Relaxed structures from a DFT study of SiHCl3 adsorbed on Si-terminated IrSi(011) (axes b < a < c) precovered with 19.1 Ir per nm²

They can include metastable forms and reference structures, such as a clean host or a free molecule. Learned potentials proposed many of the starting structures, and made any amorphous part.

A slab (Cl3HIr78Si49), relaxed in rev-vdW-DF2 with the first 48 atoms held:
131
Lattice="13.176 0 0 -5.5698 11.9409 0 0 0 27.5" pbc="T T F"
Si 6.923 2.416 6
Si -0.296 2.818 6
Si 2.237 5.401 6
Si 8.194 5.803 6
Si -2.449 8.386 6
Si 3.507 8.788 6
Si 6.04 11.371 6
Si -1.179 11.774 6
Ir 0.398 0.6 6.788
Ir 4.62 2.107 6.788
Ir 8.888 3.585 6.788
Ir -0.066 5.092 6.788
Ir 4.201 6.571 6.788
Ir 8.423 8.078 6.788
Ir -0.485 9.556 6.788
Ir 3.737 11.063 6.788
Ir 6.696 0.194 7.05
Ir 10.963 1.672 7.05
Ir 2.009 3.179 7.05
Ir 6.277 4.657 7.05
Ir -2.677 6.164 7.05
Ir 1.59 7.643 7.05
Ir 5.812 9.15 7.05
Ir -3.096 10.628 7.05
Si 2.703 0.961 7.837
Si 8.66 1.364 7.837
Si 11.193 3.947 7.837
Si 3.973 4.349 7.837
Si 6.506 6.932 7.837
Si -0.713 7.334 7.837
Si 1.82 9.917 7.837
Si 7.777 10.319 7.837
Si 12.434 0.724 8.916
Si 5.215 1.126 8.916
Si 7.747 3.709 8.916
Si 0.528 4.111 8.916
Si 3.061 6.694 8.916
Si 9.018 7.096 8.916
Si -1.625 9.68 8.916
Si 4.331 10.082 8.916
Ir 10.131 0.415 9.704
Ir 1.222 1.894 9.704
Ir 5.444 3.401 9.704
Ir 9.712 4.879 9.704
Ir 0.758 6.386 9.704
Ir 5.025 7.864 9.704
Ir -3.929 9.371 9.704
Ir 0.339 10.849 9.704
Ir 7.53 1.534 9.911
Ir 7.103 5.946 9.948
Ir -1.843 7.503 9.915
Ir -2.273 11.915 9.95
Ir -1.364 3.01 10.027
Ir 2.868 4.504 10.022
Ir 2.437 8.978 10.03
Ir 6.67 10.47 10.013
Si -1.236 5.342 10.735
Si 2.573 11.311 10.724
Si 3.529 2.251 10.822
Si 9.494 2.666 10.777
Si 4.872 5.622 10.811
Si 7.335 8.22 10.822
Si 0.119 8.634 10.787
Si -4.507 11.592 10.814
Si 0.127 2.021 11.816
Si 8.598 5.076 11.761
Si 1.341 5.385 11.821
Si 3.928 7.988 11.815
Si -0.788 11.039 11.754
Si 5.154 11.349 11.816
Si 6.073 2.603 11.862
Si -3.296 8.567 11.864
Ir 6.791 0.395 12.571
Ir 10.908 1.66 12.555
Ir -2.581 6.366 12.602
Ir 1.532 7.639 12.574
Ir 2.087 3.254 12.675
Ir -0.621 4.185 12.688
Ir 5.895 9.223 12.667
Ir 3.187 10.156 12.679
Ir 8.274 2.817 12.811
Ir 6.335 4.887 12.762
Ir 3.617 5.787 12.836
Ir -1.103 8.793 12.824
Ir -3.044 10.854 12.769
Ir 4.256 1.437 12.938
Ir 8.059 7.402 12.936
Ir 7.43 11.762 12.851
Si 8.896 0.602 13.681
Si -0.474 6.583 13.702
Si 4.407 3.655 13.779
Si 8.208 9.617 13.785
Si 2.057 1.03 13.896
Si 5.857 7 13.89
Si 10.597 3.61 13.972
Si 1.24 9.611 13.969
Ir -0.572 11.038 14.148
Ir 8.801 5.048 14.166
Ir -0.014 2.119 14.39
Ir 3.785 8.085 14.386
Ir 11.057 0.501 14.998
Ir 1.684 6.48 15.018
Ir 6.655 2.097 15.234
Ir -0.289 4.677 15.234
Ir 3.516 10.641 15.233
Ir 2.123 3.88 15.3
Ir -2.697 8.078 15.275
Ir 5.928 9.844 15.294
Ir 6.42 4.891 15.493
Ir -2.956 10.868 15.502
Ir 3.985 5.651 15.634
Ir -5.394 11.63 15.653
Ir 8.851 1.241 15.998
Ir 4.552 0.652 16.074
Ir 2.128 1.499 16.15
Ir 11.027 2.861 16.07
Ir 4.512 3.184 16.057
Ir 10.6 5.442 16.109
Ir 8.358 6.634 16.067
Ir -0.51 7.2 16.058
Ir 5.932 7.465 16.144
Ir 1.64 8.835 16.075
Ir 8.316 9.164 16.064
Ir 1.219 11.398 16.095
Ir 8.553 3.827 16.448
Ir -0.828 9.748 16.393
Cl 11.651 2.271 18.892
Cl 8.41 3.214 19.048
Cl -2.325 5.429 19.712
Si 10.304 3.481 19.861
H 10.218 3.063 21.272

A slab (Cl3HIr78Si49), relaxed in rev-vdW-DF2 with the first 48 atoms held:
131
Lattice="13.176 0 0 -5.5698 11.9409 0 0 0 27.5" pbc="T T F"
Si 6.923 2.416 6
Si -0.296 2.818 6
Si 2.237 5.401 6
Si 8.194 5.803 6
Si -2.449 8.386 6
Si 3.507 8.788 6
Si 6.04 11.371 6
Si -1.179 11.774 6
Ir 0.398 0.6 6.788
Ir 4.62 2.107 6.788
Ir 8.888 3.585 6.788
Ir -0.066 5.092 6.788
Ir 4.201 6.571 6.788
Ir 8.423 8.078 6.788
Ir -0.485 9.556 6.788
Ir 3.737 11.063 6.788
Ir 6.696 0.194 7.05
Ir 10.963 1.672 7.05
Ir 2.009 3.179 7.05
Ir 6.277 4.657 7.05
Ir -2.677 6.164 7.05
Ir 1.59 7.643 7.05
Ir 5.812 9.15 7.05
Ir -3.096 10.628 7.05
Si 2.703 0.961 7.837
Si 8.66 1.364 7.837
Si 11.193 3.947 7.837
Si 3.973 4.349 7.837
Si 6.506 6.932 7.837
Si -0.713 7.334 7.837
Si 1.82 9.917 7.837
Si 7.777 10.319 7.837
Si 12.434 0.724 8.916
Si 5.215 1.126 8.916
Si 7.747 3.709 8.916
Si 0.528 4.111 8.916
Si 3.061 6.694 8.916
Si 9.018 7.096 8.916
Si -1.625 9.68 8.916
Si 4.331 10.082 8.916
Ir 10.131 0.415 9.704
Ir 1.222 1.894 9.704
Ir 5.444 3.401 9.704
Ir 9.712 4.879 9.704
Ir 0.758 6.386 9.704
Ir 5.025 7.864 9.704
Ir -3.929 9.371 9.704
Ir 0.339 10.849 9.704
Ir 7.534 1.53 9.91
Ir 7.105 5.956 9.944
Ir -1.851 7.498 9.913
Ir -1.366 3.006 10.023
Ir 2.867 4.513 10.003
Ir 2.434 8.965 10.022
Ir 6.667 10.467 10.047
Ir -2.266 11.918 9.976
Si -1.245 5.343 10.734
Si 2.594 11.284 10.697
Si 3.526 2.27 10.759
Si 9.496 2.671 10.755
Si 4.868 5.633 10.787
Si 0.105 8.624 10.795
Si -4.489 11.573 10.815
Si 7.322 8.22 10.854
Si 0.093 1.992 11.807
Si 6.066 2.561 11.83
Si 8.599 5.093 11.751
Si 1.331 5.365 11.804
Si 3.942 7.977 11.82
Si -0.81 10.982 11.785
Si 5.128 11.311 11.82
Si -3.316 8.563 11.881
Ir 6.748 0.329 12.483
Ir 10.887 1.635 12.534
Ir 2.076 3.204 12.596
Ir -2.583 6.387 12.623
Ir 1.528 7.615 12.556
Ir -0.622 4.175 12.678
Ir 6.323 4.844 12.683
Ir 3.147 10.133 12.692
Ir 8.271 2.781 12.758
Ir 3.593 5.763 12.805
Ir 5.863 9.216 12.754
Ir -3.058 10.821 12.823
Ir 7.397 11.728 12.809
Ir 4.229 1.385 12.856
Ir -1.083 8.801 12.878
Ir 8.025 7.371 12.97
Si 8.863 0.555 13.62
Si 4.381 3.604 13.742
Si -0.428 6.535 13.665
Si 2.019 1.024 13.831
Si 8.164 9.596 13.802
Si 1.158 9.588 13.938
Si 10.602 3.587 13.954
Si 5.845 6.887 13.953
Ir 8.788 4.983 14.141
Ir -0.596 11.092 14.26
Ir -0.083 2.073 14.387
Ir 3.771 8.057 14.38
Ir 10.957 0.494 14.989
Ir 6.248 1.619 15.017
Ir 1.738 6.394 15
Ir 2.089 3.826 15.202
Ir -0.3 4.637 15.245
Ir -2.744 8.053 15.234
Ir 3.431 10.639 15.251
Ir 6.448 4.242 15.372
Ir 5.811 9.792 15.409
Ir 4.148 5.51 15.499
Ir -3.022 10.787 15.566
Ir 7.681 11.552 15.561
Ir 8.648 1.366 15.844
Ir 4.312 2.943 16.03
Ir 8.222 6.583 15.955
Ir -0.509 7.15 15.982
Ir 1.61 8.79 16.023
Ir 2.01 1.429 16.089
Ir 10.955 2.848 16.058
Ir 10.587 5.503 16.067
Ir 8.254 9.127 16.077
Ir 5.872 7.381 16.193
Ir 1.196 11.338 16.268
Ir 4.375 0.403 16.38
Ir -0.859 9.657 16.428
Ir 8.613 3.965 16.553
H 9.092 0.711 18.379
Cl 11.594 2.168 18.84
Cl 8.493 3.492 19.027
Si 9.634 1.748 19.288
Cl 9.489 1.253 21.259

A slab (Cl3HIr78Si49), relaxed in rev-vdW-DF2 with the first 48 atoms held:
131
Lattice="13.176 0 0 -5.5698 11.9409 0 0 0 27.5" pbc="T T F"
Si 6.923 2.416 6
Si -0.296 2.818 6
Si 2.237 5.401 6
Si 8.194 5.803 6
Si -2.449 8.386 6
Si 3.507 8.788 6
Si 6.04 11.371 6
Si -1.179 11.774 6
Ir 0.398 0.6 6.788
Ir 4.62 2.107 6.788
Ir 8.888 3.585 6.788
Ir -0.066 5.092 6.788
Ir 4.201 6.571 6.788
Ir 8.423 8.078 6.788
Ir -0.485 9.556 6.788
Ir 3.737 11.063 6.788
Ir 6.696 0.194 7.05
Ir 10.963 1.672 7.05
Ir 2.009 3.179 7.05
Ir 6.277 4.657 7.05
Ir -2.677 6.164 7.05
Ir 1.59 7.643 7.05
Ir 5.812 9.15 7.05
Ir -3.096 10.628 7.05
Si 2.703 0.961 7.837
Si 8.66 1.364 7.837
Si 11.193 3.947 7.837
Si 3.973 4.349 7.837
Si 6.506 6.932 7.837
Si -0.713 7.334 7.837
Si 1.82 9.917 7.837
Si 7.777 10.319 7.837
Si 12.434 0.724 8.916
Si 5.215 1.126 8.916
Si 7.747 3.709 8.916
Si 0.528 4.111 8.916
Si 3.061 6.694 8.916
Si 9.018 7.096 8.916
Si -1.625 9.68 8.916
Si 4.331 10.082 8.916
Ir 10.131 0.415 9.704
Ir 1.222 1.894 9.704
Ir 5.444 3.401 9.704
Ir 9.712 4.879 9.704
Ir 0.758 6.386 9.704
Ir 5.025 7.864 9.704
Ir -3.929 9.371 9.704
Ir 0.339 10.849 9.704
Ir 7.53 1.533 9.912
Ir 7.102 5.946 9.947
Ir -1.844 7.503 9.916
Ir -2.272 11.915 9.948
Ir -1.365 3.008 10.026
Ir 2.867 4.503 10.021
Ir 2.437 8.977 10.03
Ir 6.67 10.472 10.02
Si -1.237 5.341 10.732
Si 2.573 11.309 10.724
Si 3.53 2.25 10.82
Si 9.493 2.667 10.775
Si 4.871 5.622 10.808
Si 7.332 8.22 10.822
Si 0.119 8.633 10.786
Si -4.503 11.591 10.808
Si 0.121 2.015 11.813
Si 8.596 5.075 11.762
Si 1.339 5.38 11.82
Si 3.925 7.987 11.815
Si -0.789 11.035 11.754
Si 5.145 11.345 11.817
Si 6.071 2.599 11.861
Si -3.299 8.562 11.863
Ir 6.786 0.391 12.572
Ir 10.901 1.658 12.554
Ir -2.585 6.359 12.602
Ir 1.528 7.634 12.573
Ir 2.085 3.247 12.671
Ir -0.622 4.181 12.683
Ir 5.889 9.218 12.674
Ir 3.182 10.153 12.682
Ir 8.271 2.813 12.808
Ir 6.332 4.882 12.758
Ir 3.613 5.784 12.832
Ir -1.106 8.786 12.82
Ir -3.046 10.851 12.762
Ir 7.42 11.752 12.833
Ir 4.253 1.43 12.936
Ir 8.057 7.401 12.932
Si 8.892 0.595 13.68
Si -0.477 6.574 13.702
Si 4.4 3.652 13.773
Si 8.205 9.616 13.786
Si 2.052 1.026 13.889
Si 5.848 6.994 13.875
Si 10.594 3.616 13.959
Si 1.238 9.601 13.974
Ir -0.575 11.025 14.149
Ir 8.797 5.042 14.172
Ir -0.026 2.104 14.381
Ir 3.774 8.076 14.387
Ir 11.043 0.494 14.998
Ir 1.677 6.461 15.014
Ir 6.635 2.047 15.21
Ir -0.298 4.655 15.232
Ir 3.497 10.634 15.239
Ir 2.114 3.859 15.302
Ir -2.71 8.063 15.275
Ir 5.905 9.827 15.301
Ir 6.417 4.864 15.488
Ir -2.967 10.845 15.494
Ir 3.98 5.627 15.626
Ir -5.409 11.607 15.624
Ir 8.837 1.236 15.999
Ir 4.51 3.161 16.045
Ir 4.529 0.629 16.076
Ir 2.105 1.473 16.145
Ir 10.999 2.845 16.061
Ir 10.601 5.416 16.12
Ir 8.355 6.618 16.076
Ir -0.522 7.177 16.054
Ir 5.926 7.439 16.132
Ir 1.629 8.815 16.076
Ir 8.297 9.145 16.063
Ir 1.199 11.38 16.109
Ir -0.843 9.722 16.389
Ir 8.541 3.832 16.468
H 8.013 6.195 18.919
Cl 8.261 3.285 18.96
Si 8.71 5.184 19.74
Cl -2.446 5.44 19.709
Cl 8.038 5.171 21.666

A slab (Cl3HIr78Si49), relaxed in rev-vdW-DF2 with the first 48 atoms held:
131
Lattice="13.176 0 0 -5.5698 11.9409 0 0 0 27.5" pbc="T T F"
Si 6.923 2.416 6
Si -0.296 2.818 6
Si 2.237 5.401 6
Si 8.194 5.803 6
Si -2.449 8.386 6
Si 3.507 8.788 6
Si 6.04 11.371 6
Si -1.179 11.774 6
Ir 0.398 0.6 6.788
Ir 4.62 2.107 6.788
Ir 8.888 3.585 6.788
Ir -0.066 5.092 6.788
Ir 4.201 6.571 6.788
Ir 8.423 8.078 6.788
Ir -0.485 9.556 6.788
Ir 3.737 11.063 6.788
Ir 6.696 0.194 7.05
Ir 10.963 1.672 7.05
Ir 2.009 3.179 7.05
Ir 6.277 4.657 7.05
Ir -2.677 6.164 7.05
Ir 1.59 7.643 7.05
Ir 5.812 9.15 7.05
Ir -3.096 10.628 7.05
Si 2.703 0.961 7.837
Si 8.66 1.364 7.837
Si 11.193 3.947 7.837
Si 3.973 4.349 7.837
Si 6.506 6.932 7.837
Si -0.713 7.334 7.837
Si 1.82 9.917 7.837
Si 7.777 10.319 7.837
Si 12.434 0.724 8.916
Si 5.215 1.126 8.916
Si 7.747 3.709 8.916
Si 0.528 4.111 8.916
Si 3.061 6.694 8.916
Si 9.018 7.096 8.916
Si -1.625 9.68 8.916
Si 4.331 10.082 8.916
Ir 10.131 0.415 9.704
Ir 1.222 1.894 9.704
Ir 5.444 3.401 9.704
Ir 9.712 4.879 9.704
Ir 0.758 6.386 9.704
Ir 5.025 7.864 9.704
Ir -3.929 9.371 9.704
Ir 0.339 10.849 9.704
Ir 7.522 1.528 9.913
Ir -1.839 7.5 9.91
Ir -2.267 11.927 9.943
Ir -1.369 2.994 10.022
Ir 2.864 4.497 10.048
Ir 7.108 5.948 9.977
Ir 2.437 8.976 10.024
Ir 6.671 10.484 10.003
Si -1.208 5.314 10.697
Si 2.559 11.313 10.734
Si 9.478 2.654 10.794
Si 4.884 5.603 10.815
Si 7.329 8.24 10.759
Si 0.124 8.642 10.755
Si -4.505 11.604 10.786
Si 3.519 2.25 10.854
Si 0.139 2.006 11.82
Si 8.563 5.01 11.785
Si 1.325 5.34 11.821
Si 3.897 7.962 11.807
Si -3.307 8.53 11.83
Si -0.774 11.063 11.75
Si 5.134 11.335 11.804
Si 6.057 2.592 11.881
Ir -2.625 6.299 12.483
Ir 1.514 7.605 12.534
Ir 6.79 0.416 12.623
Ir 10.901 1.644 12.556
Ir 5.879 9.174 12.596
Ir -0.655 4.162 12.692
Ir 3.181 10.145 12.678
Ir -3.05 10.814 12.681
Ir 2.06 3.245 12.754
Ir 6.315 4.85 12.823
Ir 3.594 5.757 12.808
Ir -1.102 8.751 12.757
Ir 7.396 11.733 12.804
Ir 8.29 2.83 12.878
Ir 8.033 7.355 12.856
Ir 4.222 1.4 12.97
Si -0.51 6.526 13.622
Si 8.945 0.563 13.665
Si 8.186 9.574 13.742
Si 4.362 3.625 13.802
Si 5.822 6.993 13.83
Si 10.532 3.617 13.938
Si 2.042 0.915 13.953
Si 1.23 9.556 13.955
Ir -0.584 10.951 14.14
Ir 8.778 5.12 14.26
Ir -0.031 2.086 14.38
Ir 3.721 8.043 14.387
Ir 11.112 0.423 14.999
Ir 1.585 6.464 14.989
Ir -3.124 7.588 15.017
Ir 6.63 2.081 15.233
Ir 5.893 9.795 15.202
Ir 3.505 10.606 15.245
Ir -0.371 4.668 15.251
Ir 2.009 3.822 15.408
Ir -2.924 10.211 15.37
Ir -5.224 11.48 15.499
Ir 6.352 4.816 15.566
Ir 3.879 5.581 15.559
Ir -0.724 7.335 15.846
Ir 4.419 0.611 15.953
Ir 8.865 1.178 15.982
Ir 10.984 2.818 16.023
Ir 8.116 8.913 16.03
Ir 4.452 3.155 16.077
Ir 5.814 7.398 16.088
Ir 1.583 8.817 16.06
Ir 1.215 11.473 16.065
Ir 2.07 1.411 16.192
Ir 10.571 5.366 16.268
Ir 8.516 3.685 16.428
Ir 8.18 6.373 16.38
Ir -0.759 9.934 16.551
H -0.271 6.69 18.401
Cl 2.231 8.154 18.842
Cl -0.873 9.475 19.028
Si 0.273 7.735 19.299
Cl 0.137 7.258 21.274

A slab (Cl3HIr78Si49), relaxed in rev-vdW-DF2 with the first 48 atoms held:
131
Lattice="13.176 0 0 -5.5698 11.9409 0 0 0 27.5" pbc="T T F"
Si 6.923 2.416 6
Si -0.296 2.818 6
Si 2.237 5.401 6
Si 8.194 5.803 6
Si -2.449 8.386 6
Si 3.507 8.788 6
Si 6.04 11.371 6
Si -1.179 11.774 6
Ir 0.398 0.6 6.788
Ir 4.62 2.107 6.788
Ir 8.888 3.585 6.788
Ir -0.066 5.092 6.788
Ir 4.201 6.571 6.788
Ir 8.423 8.078 6.788
Ir -0.485 9.556 6.788
Ir 3.737 11.063 6.788
Ir 6.696 0.194 7.05
Ir 10.963 1.672 7.05
Ir 2.009 3.179 7.05
Ir 6.277 4.657 7.05
Ir -2.677 6.164 7.05
Ir 1.59 7.643 7.05
Ir 5.812 9.15 7.05
Ir -3.096 10.628 7.05
Si 2.703 0.961 7.837
Si 8.66 1.364 7.837
Si 11.193 3.947 7.837
Si 3.973 4.349 7.837
Si 6.506 6.932 7.837
Si -0.713 7.334 7.837
Si 1.82 9.917 7.837
Si 7.777 10.319 7.837
Si 12.434 0.724 8.916
Si 5.215 1.126 8.916
Si 7.747 3.709 8.916
Si 0.528 4.111 8.916
Si 3.061 6.694 8.916
Si 9.018 7.096 8.916
Si -1.625 9.68 8.916
Si 4.331 10.082 8.916
Ir 10.131 0.415 9.704
Ir 1.222 1.894 9.704
Ir 5.444 3.401 9.704
Ir 9.712 4.879 9.704
Ir 0.758 6.386 9.704
Ir 5.025 7.864 9.704
Ir -3.929 9.371 9.704
Ir 0.339 10.849 9.704
Ir 7.53 1.534 9.912
Ir 7.102 5.946 9.948
Ir -1.844 7.503 9.916
Ir -2.272 11.915 9.949
Ir -1.364 3.01 10.027
Ir 2.868 4.504 10.02
Ir 2.438 8.979 10.031
Ir 6.671 10.473 10.019
Si -1.237 5.343 10.734
Si 2.573 11.311 10.726
Si 3.53 2.252 10.82
Si 9.493 2.667 10.777
Si 4.872 5.622 10.812
Si 7.332 8.222 10.821
Si 0.12 8.633 10.788
Si -4.503 11.592 10.811
Si 0.124 2.018 11.814
Si 8.599 5.078 11.764
Si 1.343 5.385 11.82
Si 3.928 7.989 11.816
Si -0.786 11.038 11.755
Si 5.149 11.35 11.817
Si 6.074 2.603 11.862
Si -3.296 8.566 11.864
Ir 6.79 0.396 12.574
Ir 10.904 1.662 12.557
Ir -2.581 6.364 12.605
Ir 1.532 7.638 12.575
Ir 2.087 3.251 12.671
Ir -0.618 4.185 12.684
Ir 5.891 9.223 12.673
Ir 3.185 10.156 12.683
Ir 8.275 2.818 12.813
Ir 6.335 4.884 12.763
Ir 3.618 5.788 12.839
Ir -1.103 8.79 12.823
Ir -3.043 10.854 12.765
Ir 7.424 11.756 12.839
Ir 4.254 1.432 12.934
Ir 8.058 7.403 12.93
Si 8.896 0.6 13.683
Si -0.472 6.58 13.704
Si 4.404 3.652 13.774
Si 8.209 9.617 13.786
Si 2.058 1.027 13.894
Si 5.854 6.997 13.882
Si 10.597 3.622 13.96
Si 1.241 9.606 13.974
Ir -0.571 11.032 14.149
Ir 8.801 5.049 14.174
Ir -0.016 2.112 14.383
Ir 3.784 8.084 14.389
Ir 11.055 0.503 15
Ir 1.687 6.47 15.018
Ir 6.653 2.066 15.223
Ir -0.286 4.664 15.231
Ir 3.51 10.642 15.239
Ir 2.128 3.871 15.3
Ir -2.697 8.076 15.281
Ir 5.921 9.839 15.297
Ir 6.428 4.879 15.497
Ir -2.956 10.858 15.498
Ir 3.991 5.642 15.634
Ir -5.397 11.62 15.632
Ir 8.852 1.242 16.003
Ir 4.522 3.176 16.048
Ir 4.544 0.644 16.073
Ir 2.119 1.488 16.148
Ir 11.014 2.855 16.061
Ir 10.611 5.426 16.117
Ir 8.368 6.63 16.078
Ir -0.51 7.186 16.058
Ir 5.939 7.455 16.137
Ir 1.642 8.826 16.077
Ir 8.309 9.157 16.065
Ir 1.21 11.39 16.103
Ir -0.83 9.733 16.392
Ir 8.554 3.84 16.472
Cl 8.336 3.249 18.961
H 7.875 6.132 18.991
Cl -2.519 5.566 19.709
Si 8.664 5.16 19.773
Cl 8.04 5.053 21.714
